N12 gives Ag$_{2}$Zn$_{8}$Ga (space group No. 12) a DOS within ~0.4 eV of E$_{F}$ of 0.280 states/eV per atom.

MS-PBEl gives the V$_{Ba}^{0}$ defect in Ba$_{2}$RhIr$_{3}$Sn$_{4}$ (space group No. 115) (pure-element reservoirs, 30-atom supercell) (remark: doubtful: it includes the strain energy of another functional's geometry) an E$_{form}$ of 3.53 eV.

DFT-HSE06 predicts that the Y$_{Hf}$ defect (13-fold site) in Hf$_{4}$RhAu (space group No. 123) (1/16 substitution) has a DOS within ~0.4 eV of E$_{F}$ of 0.465 states/eV per atom.

DFT (LDA) gives K₂LiBP₂ (space group C2/m, monoclinic) a volume per atom of 22.8 Å³/atom.

revTPSS predicts that the V$_{Pt}^{0}$ defect in LaPtGe$_{2}$ (space group No. 11) (supercell of 32 atoms) has a DOS within ~0.4 eV of E$_{F}$ of 0.425 states/eV per atom.

PET-OMAD-S (machine-learned potential) gives CaRu$_{4}$Sn$_{6}$ (space group No. 121) a wavenumber of the lowest-lying optical phonon at the Brillouin zone centre (negative if imaginary) of 74.55 cm-1.

Experimentally, Ti5GaSb2 (I4/mcm) has a = 10.642, c = 5.327 Å (tetragonal). DFT-r2SCAN predicts that Ti$_{5}$GaSb$_{2}$ (space group No. 140) has a unit cell dimension a of 10.43 Å and a lattice parameter c of 5.183 Å.

vdW-DF2 gives the V$_{P}^{0}$ defect (site 3 of 5) in Ba$_{2}$P$_{7}$Br (space group No. 11) (pure-element reservoirs, 40-atom supercell) (remark: doubtful: it includes the strain energy of another functional's geometry) an E$_{form}$ of 1.97 eV.

optPBE-vdW predicts that the Al$_{Mg}$ defect (12-fold site) in SrMg$_{6}$Zn$_{4}$ (space group No. 187) (1/18 substitution) has a DOS within ~0.4 eV of E$_{F}$ of 0.369 states/eV per atom.

DFT-PBEsol gives the (010) surface of Fr2N2Br (space group C2/m) (5.0 Å film) a γ$_{surf}$ of 0.16 J/m².

DFT-HSE06 gives an AgTlI$_{2}$(101) slab (space group No. 140) (11.1 Å thick layer) an electron affinity χ of 3.32 eV.

DFT-PBEsol gives a neutral In interstitial in In5GaAl2As8 (space group Pm) (32-atom cell) a calculated maximum gap around the Fermi energy of 0.232 eV and a calculated energy of the lowest unoccupied state relative to the highest occupied state of 0.000 eV.